First-principles data

When BBe$_{2}$HO$_{3}$ (space group #167) is calculated with HSEsol, the computed band gap is 7.55 eV.